Computed values

* mono(dimethylamino)silane on bare TaC(100), coverage 0.78 per nm², intact: r2SCAN+rVV10 shortest bond from adsorbate N to surface Ta 2.43 Å, shortest bond from adsorbate H to surface Ta 1.98 Å, shortest bond from adsorbate Si to surface C 1.83 Å, largest change in Si-H bond length on adsorption 0.227 Å, largest change in Si-N bond length on adsorption 0.093 Å, largest change in C-N bond length on adsorption 0.030 Å